Crystal  Symmetry  Case  Functional  Result
MgCdTe2  I-42d  -  r2SCAN+rVV10  incompressibility 40 GPa
FeSbTe  P21/c  -  HSE06  calculated electronic band gap 0.00 eV
MgSb2Te4  R-3m  -  HSE06  calculated Eg (direct) 0.77 eV; calculated electronic band gap Eg with SOC included 0.46 eV
GeSeS  I212121  temperature: 300, carriers: holes, doping: 19  phonons at Γ and the response to a field (r2SCAN+rVV10)  static dielectric constant used in AMSET 9.0; polar phonon effective energy ħω_eff 27 meV